Nb₄GeSe₈ (F-43m, cubic), (0 0 1) face, 10.4 Å film by hybrid DFT (HSE06) => calculated smallest direct gap 0.746 eV
Hg2SiTe4 (I-42m), (101) surface, 5.6 Å film by HISS => calculated smallest direct gap 2.584 eV
InAl₂N₃ (Imm2, orthorhombic) by HISS => calculated smallest direct gap 3.852 eV
Pb₂SeO₄F₂ (C2/c, monoclinic), (1 1 0) face, 8.7 Å film by hybrid DFT (HSE06) => calculated smallest direct gap 5.092 eV
scheelite zirconium germanate, (1 0 1) face, 13.3 Å film by DFT (LDA) => calculated smallest direct gap 3.363 eV
KHO (P2₁/c, monoclinic), (0 1 0) face, 5.9 Å film by hybrid DFT (HSE06) => calculated smallest direct gap 4.250 eV
ordered Cd₀.₇₅Hg₀.₂₅S₀.₇₅Se₀.₂₅ (Cm, monoclinic), (0 1 0) face, 8.4 Å film by hybrid DFT (HSE06) => calculated smallest direct gap 2.375 eV
Bi₂PoSe₂ (R3m, rhombohedral) by HSE06+D3(BJ) => calculated smallest direct gap 0.616 eV, hole eff. mass (directional harmonic avg.) 0.247 mₑ
AlNbO4 (C2/c), (010) surface, 10.1 Å film by WC => calculated smallest direct gap 2.871 eV
Al₂GeTe (I-42d, tetragonal), (1 1 0) face, 10.5 Å film by DFT-PBEsol => calculated smallest direct gap 0.753 eV
SrPdF₆ (R-3m, rhombohedral), (11-20) face, 10.9 Å film by hybrid DFT (HSE06) => calculated smallest direct gap 4.105 eV
Cd₃SeTe₂ (Cc, monoclinic), (0 1 0) face, 6.7 Å film by hybrid DFT (HSE06) => calculated smallest direct gap 2.172 eV
half-Heusler HfRhAs by hybrid DFT (HSE06) => calculated smallest direct gap 1.014 eV
Ba5SSe4 (Immm), (100) surface, 9.2 Å film by hybrid DFT (HSE06) => calculated smallest direct gap 2.826 eV
InGa₃BP₅ (R3m, rhombohedral), (11-20) face, 7.6 Å film by rev-vdW-DF2 => calculated smallest direct gap 1.260 eV
cadmium sulfide (P4₂/mnm, tetragonal), (0 0 1) face, 10.4 Å film by optB88-vdW => calculated smallest direct gap 1.463 eV; vs experiment: bulk CdS (P63mc): band gap = 2.4 eV (295 K)